According to VASP (PBEsol), hexagonal 4H-SiC with Al at a doping level of 10^17.6 cm⁻³ (growth conditions: 2200 °C, anion share 1) has a log₁₀ of the free-hole density nh in cm⁻³ of 17.16, a log10 of the compensating charge concentration in cm⁻³ of 14.93 and a dopant supersaturation of -2.03 eV.

According to VASP (PBEsol with hybrid band edges), WS2, doped with 10^19.7 cm⁻³ Ta, grown at 675 °C with anion share 0.6 and 10^−0.5 bar of hydrogen, annealed at 650 °C (remark: hydrogen from H2 or its compound with the anion, whichever gives it the lower chemical potential) has a log₁₀ of the free-hole density nh in cm⁻³ of 18.38, an EA − EV of 0.203 eV and a dopant supersaturation of -0.366 eV.

At the VASP (PBEsol with hybrid band edges) level, SnSe, doped with 10^16.3 cm⁻³ Na, grown at 300 °C with anion share 1 shows a log₁₀ of the free-hole density nh in cm⁻³ of 18.00, an EA − EV of 0.00163 eV and a dopant supersaturation of -0.522 eV.

According to VASP (PBEsol), GaAs doped to 10^16.1 cm⁻³ with zinc, grown at 750 °C in 10^−1 bar of hydrogen with the anion chemical potential a fraction 0.2 of the way from the anion-poor to the anion-rich limit, and subsequently annealed at 400 °C has a log₁₀ of the free-hole density nh in cm⁻³ of 16.57, an EA − EV of 0.0212 eV and a dopant supersaturation of -1.21 eV.

According to HSE (25% exact exchange in Si, 33% in Ge) defect energies with mass action, gallium-doped germanium grown at 550 °C with a dopant concentration of 10^20.41 cm⁻³ has a log₁₀ of the free-hole density nh in cm⁻³ of 20.41.

According to our DFT code (r2SCAN), SnS, doped with 10^19.3 cm⁻³ Tl, grown at 650 °C with anion share 1 has a log₁₀ of the free-hole density nh in cm⁻³ of 20.34, a log10 of the compensating charge concentration in cm⁻³ of 15.44, a log10 of the solubility limit in cm⁻³ of 20.58 and a dopant supersaturation of -0.327 eV.

According to HSE (33% exact exchange) defect energies in mass action, ZnTe, doped with 10^19 cm⁻³ Li, grown at 1000 °C with anion share 1 has a log₁₀ of the free-hole density nh in cm⁻³ of 19.00, a log10 of the solubility limit in cm⁻³ of 20.47 and a dopant supersaturation of -0.439 eV.

According to VASP (PBEsol with hybrid band edges), GaAs:Be ([Be] = 10^19.1 cm⁻³, growth temperature 700 °C, anion share 0.6) has a log₁₀ of the free-hole density nh in cm⁻³ of 19.10, an EA − EV of 0.0202 eV and a dopant supersaturation of -0.336 eV.

At the VASP (PBEsol with hybrid band edges) level, CuI doped with zinc (10^16.8 cm⁻³) and silver (10^18.4 cm⁻³) and annealed at 200 °C following growth at 275 °C in 10^−3 bar of hydrogen with anion share 0.7 (remark: hydrogen from H2 or its compound with the anion, whichever gives it the lower chemical potential) shows a log₁₀ of the free-hole density nh in cm⁻³ of 18.83 and a log10 of the compensating charge concentration in cm⁻³ of 17.45.

According to HSE (33% exact exchange) defect energies in mass action, GaSb, doped with 10^20.21 cm⁻³ Zn, grown at 700 °C with anion share 0.6 has a log₁₀ of the free-hole density nh in cm⁻³ of 20.21, a log10 of the compensating charge concentration in cm⁻³ of 16.8 and a dopant supersaturation of -0.229 eV.

At the VASP (PBEsol with hybrid band edges) level, gallium-doped silicon grown at 1200 °C with a dopant concentration of 10^18.78 cm⁻³ shows a log₁₀ of the free-hole density nh in cm⁻³ of 18.68, a log10 of the solubility limit in cm⁻³ of 20.04 and a dopant supersaturation of -0.570 eV.

According to VASP (PBEsol with hybrid band edges), GaSe (P doping 10^18.65/cm³, O doping 10^16/cm³, growth temp. 400°C, anion share 1) has a log₁₀ of the free-hole density nh in cm⁻³ of 16.68, an EA − EV of 0.273 eV, a log10 of the compensating charge concentration in cm⁻³ of 16.46 and a dopant supersaturation of 0.815 eV.